We ran r2SCAN on AlCrRh₂ (Fm-3m) and found that its states at the Fermi level is 1.03 per eV per atom.

When Ni₁₅Mn₄Hf (P4/mmm) is calculated with r2SCAN, the states at the Fermi level is 0.41 per eV per atom.

We ran r2SCAN on SnPtNi (P2₁/m) and found that its states at the Fermi level is 0.53 per eV per atom.

When Al₂Ru₃Zr (P4/mmm) is calculated with r2SCAN, the states at the Fermi level is 0.61 per eV per atom.

When NiZr₃ (Cmcm) is calculated with r2SCAN, the states at the Fermi level is 1.11 per eV per atom.

We ran r2SCAN on Fe₉HfSc₂ (R-3m) and found that its states at the Fermi level is 0.54 per eV per atom.

When Rh6PdPt2 (P42/mnm) is calculated with r2SCAN, the states at the Fermi level is 1.59 per eV per atom.

We ran r2SCAN on ordered MnNi₂Ga₀.₅Al₀.₅ (P4/mmm) and found that its states at the Fermi level is 0.38 per eV per atom.

We ran r2SCAN on Ru₅VNb₆ (Cmmm) and found that its states at the Fermi level is 0.81 per eV per atom.

When Zn₂La₈Ge (C2/m) is calculated with r2SCAN, the states at the Fermi level is 0.98 per eV per atom.

When Ni₃Sr (R-3m) is calculated with r2SCAN, the states at the Fermi level is 0.91 per eV per atom.

When ordered LaSe₀.₅S₀.₅ (Pmmn) is calculated with r2SCAN+rVV10, the states at the Fermi level is 0.59 per eV per atom.

We ran r2SCAN on Ga₆Cu₄La (P-6m2) and found that its states at the Fermi level is 0.33 per eV per atom.

When TaCo3B2 (Imma) is calculated with r2SCAN, the states at the Fermi level is 0.48 per eV per atom.

When Pd2PtGa2 (Cmc21) is calculated with r2SCAN, the states at the Fermi level is 0.32 per eV per atom.

We ran r2SCAN on Zn₂MgSrGe₂ (P-3m1) and found that its states at the Fermi level is 0.12 per eV per atom.